According to GGA-PBEsol, nitrogen- and hydrogen-codoped monoclinic HfO₂, space group P21/c, with N on 3.12% and H on 3.12% of anion sites (fully relaxed Hf₃₂O₆₀N₂H₂ supercell) (remark: not checked against measurements) has a short lattice constant of the pseudocubic cell of 5.107 angstrom, an intermediate edge length of the pseudocubic cell of 5.166 angstrom and a longest cell edge in the pseudocubic setting of 5.279 angstrom.
According to r2SCAN+rVV10, the antipolar Pbca phase of Hf₀.₅Zr₀.₅O₂ with Al and Ta substituted on 6.25% and 6.25% of the cation sites, respectively (epitaxially strained to the (001) plane of the polar phase at 0% biaxial strain, in its own lowest-energy orientation, single Hf₁₄Zr₁₄Al₂Ta₂O₆₄ SQS) (remark: not checked against measurements) has a short lattice constant of the pseudocubic cell of 4.973 angstrom, an intermediate edge length of the pseudocubic cell of 4.998 angstrom and a longest cell edge in the pseudocubic setting of 5.252 angstrom.
At the HSE level, monoclinic ZrO₂, space group P21/c, with Ba on 3.12% and Mo on 3.12% of cation sites (fully relaxed, single Zr₃₀BaMoO₆₄ SQS) (remark: not checked against measurements) shows a short lattice constant of the pseudocubic cell of 5.174 angstrom, an intermediate edge length of the pseudocubic cell of 5.204 angstrom and a longest cell edge in the pseudocubic setting of 5.364 angstrom.
At the r2SCAN+rVV10 level, polar orthorhombic (Pca21) Hf0.5Zr0.5O2 with Gd on 12.5% of the cation sites and compensating vacancies on 3.12% of the O sites (clamped to the polar phase's (001) plane at +2% biaxial strain, in its own lowest orientation, one quasi-random Hf14Zr14Gd4O62 cell) (remark: not checked against measurements) shows a short lattice constant of the pseudocubic cell of 5.030 angstrom, an intermediate edge length of the pseudocubic cell of 5.189 angstrom and a longest cell edge in the pseudocubic setting of 5.373 angstrom.
At the r2SCAN+rVV10 level, non-polar orthorhombic Hf₀.₅Zr₀.₅O₂ (space group Pbcn) co-doped with 12.5 cat.% Al and 6.25 cat.% Mo (fully relaxed, single Hf₁₃Zr₁₃Al₄Mo₂O₆₄ SQS) (remark: not checked against measurements) shows a short lattice constant of the pseudocubic cell of 4.892 angstrom, an intermediate edge length of the pseudocubic cell of 5.115 angstrom and a longest cell edge in the pseudocubic setting of 5.596 angstrom.
According to r2SCAN+rVV10, the antipolar Pbca phase of ZrO₂ with Al and Ta substituted on 6.25% and 6.25% of the cation sites, respectively (epitaxially strained to the (001) plane of the polar phase at -2% biaxial strain, in its own lowest-energy orientation, single Zr₂₈Al₂Ta₂O₆₄ SQS) (remark: not checked against measurements) has a short lattice constant of the pseudocubic cell of 4.919 angstrom, an intermediate edge length of the pseudocubic cell of 5.167 angstrom and a longest cell edge in the pseudocubic setting of 5.226 angstrom.
According to DFT-LDA, Sr-substituted polar orthorhombic ZrO₂ with Sr on 6.25% of cation sites and 3.12% of the O sites vacant to compensate it (epitaxially strained to the (111) plane of the polar phase at 0% biaxial strain, in its own lowest-energy orientation, single Zr₃₀Sr₂O₆₂ SQS) (remark: not checked against measurements) has a short lattice constant of the pseudocubic cell of 5.021 angstrom, an intermediate edge length of the pseudocubic cell of 5.082 angstrom and a longest cell edge in the pseudocubic setting of 5.231 angstrom.
According to r²SCAN, barium-doped Hf₀.₅Zr₀.₅O₂, antipolar orthorhombic phase (Pbca), 3.12% of cation sites doped, 1.56% of oxygen sites vacant as compensation (epitaxially strained to the (001) plane of the polar phase at +1% biaxial strain, in its own lowest-energy orientation, single Zr₁₆Hf₁₅BaO₆₃ SQS) (remark: not checked against measurements) has a short lattice constant of the pseudocubic cell of 5.007 angstrom, an intermediate edge length of the pseudocubic cell of 5.105 angstrom and a longest cell edge in the pseudocubic setting of 5.341 angstrom.